Calculations on Rb2IrBr4F2 [I4/mmm] with r²SCAN+rVV10 yield an Ir atomic magnetic moment μ(Ir) of 0.49 Bohr magnetons and a F atomic magnetic moment μ(F) of 0.08 Bohr magnetons.
Calculations on LaFe$_3$Al$_2$ [P6/mmm] with r2SCAN yield a lanthanum 5d density of states at the Fermi energy per eV per lanthanum atom of 0.68, a lanthanum 4f density of states at the Fermi energy per eV per lanthanum atom of 0.047, an iron 3d density of states at the Fermi energy per eV per iron atom of 0.38 and an aluminum 3p density of states at the Fermi energy per eV per aluminum atom of 0.16.